Simulation summary

r2SCAN+rVV10 predicts that As2BaMg [No. 139] has a colour CIELAB (L*) of 48, a colour CIELAB (a*) of 18, a colour CIELAB (b*) of -13 and a colour CIELAB (C*) of 22.
r2SCAN meta-GGA predicts that Ag3F8Zn2 [No. 12] has a shear modulus of 10.9 GPa, a Young's modulus of 29.1 GPa, a Poisson ratio of 0.34, a density of 5.36 g/cm³, a hydrostatic bulk modulus of 10.7 GPa and a universal anisotropy index of 14.
HSE06 hybrid DFT gives Cl5Cs2FGe [No. 107] a theoretical band gap of 3.86 eV.
r2SCAN+U+rVV10 predicts that Br8Fe2K3 [No. 2] has a net moment of 0.00 μB/atom.
r2SCAN meta-GGA gives CNb3Pd [No. 63] a reflectance (450 nm) of 51 %, a reflectance (550 nm) of 58 %, a reflectance (633 nm) of 58 % and a reflectance (650 nm) of 58 %.
r2SCAN meta-GGA predicts that Fe3GeMg2 [No. 194] has a mean Bader basin volume (Mg) of 6.1 Å³, a mean Bader basin volume (Fe) of 18.5 Å³ and a mean Bader basin volume (Ge) of 22.4 Å³.
r2SCAN meta-GGA gives B2BaKO6Y [No. 160] a mean electron mass of 0.58 m_e.
r2SCAN meta-GGA predicts that SrMgSn6 [Amm2] has a states at Fermi level with spin-orbit coupling of 0.42 per eV per atom.